crystal	symmetry	functional	result
IrZn	P-6m2	DFT-r2SCAN	states at Fermi level with spin-orbit coupling 0.46 per eV per atom; cohesive energy with spin-orbit coupling 4.15 eV/atom
BiCa₃Sb	#59	r²SCAN+rVV10	electrons per atom (filled shells, Bi 6s) 1.8; band centre from the valence band top (filled shells, Bi 6s) -10.12 eV; electrons per atom (filled shells, Bi 6p) 4.9; band centre from the valence band top (filled shells, Bi 6p) -1.49 eV; electrons per atom (filled shells, Sb 5s) 1.8; band centre from the valence band top (filled shells, Sb 5s) -8.65 eV
SrAg2SnBr6	R-3	r²SCAN+rVV10	distance to the next valence band 0.42 eV
AgMoSc₂	#123	DFT-r2SCAN	electrons per atom (filled shells, Sc 3d) 1.9; band centre from the Fermi level (filled shells, Sc 3d) -1.30 eV; electrons per atom (filled shells, Mo 4d) 5.6; band centre from the Fermi level (filled shells, Mo 4d) -1.25 eV; electrons per atom (filled shells, Ag 4d) 9.8; band centre from the Fermi level (filled shells, Ag 4d) -5.27 eV
SnAg₇Se₆	#146	DFT-r2SCAN	resistivity times mean free path along worst axis 80.7 ×10⁻¹⁶ Ω m²
C14H18Ag2Br4N2	P21/c	r²SCAN + SOC	valence spin splitting 0.00 meV; valence spin splitting coefficient α 0.00 eV Å; conduction spin splitting 0.00 meV; conduction spin splitting coefficient α 0.00 eV Å
C13H8F2O	C2/c	DFT-HSE06	calculated band gap 4.0 eV
ZrAg₂TeO₆	#225	DFT-r2SCAN	electrons per atom (filled shells, Ag 4d) 10; band centre from the valence band top (filled shells, Ag 4d) -1.22 eV; electrons per atom (filled shells, Zr 4d) 1.9; band centre from the valence band top (filled shells, Zr 4d) -4.01 eV; electrons per atom (filled shells, Te 5s) 0.6; band centre from the valence band top (filled shells, Te 5s) -9.77 eV
CoSr₂LiN₂	#136	DFT-r2SCAN	field gradient Vzz (Li) -0.67 ×10²¹ V/m²; field gradient's asymmetry (Li) 0.06; quadrupole coupling size (Li) 0.648 MHz; highest NQR line (Li) 0.324 MHz; field gradient Vzz (Sr) -7.72 ×10²¹ V/m²; field gradient's asymmetry (Sr) 0.00
Sn₂IrLa₂	#12	DFT-r2SCAN	formation energy -0.8 eV/atom
PdCoLa₂O₆	#14	r²SCAN+U	nearest neighbours (Pd–O) 2.02 Å; nearest neighbours (Co–O) 2.05 Å; nearest neighbours (La–O) 2.40 Å
InAuNi₂	#225	DFT-r2SCAN	interband ε2 (3 eV) 14; interband ε2 (5 eV) 8.2
Sr4Sn2N	I41/amd	DFT-r2SCAN	states at the Fermi level 0.36 per eV per atom
RhFeYGe₂	#119	DFT-r2SCAN	states at the Fermi level 0.36 per eV per atom
Nd₂C₃N₆	#12	r²SCAN shifted to the HSE06 gap	refractive index at long wavelengths 2.07; electronic permittivity 4.27; refractive index at 589 nm 2.13; birefringence at long wavelengths 0.731; birefringence at 589 nm 0.820; Abbe number 22
YbGa4	I4/mmm	DFT-r2SCAN	plasma frequency 4.32 eV; rms Fermi velocity 7.49 ×10⁵ m/s; resistivity times mean free path 21.0 ×10⁻¹⁶ Ω m²; lowest plasma frequency 2.59 eV; highest plasma frequency 4.97 eV; resistivity times mean free path along best axis 16.4 ×10⁻¹⁶ Ω m²